Within DFT-PBEsol, TiSnO₄ [No. 119] (+1.5% biaxial strain in the (001) plane) is found to have a frequency of the lowest Γ-point optical mode (negative values denote imaginary frequencies) of 38.12 1/cm.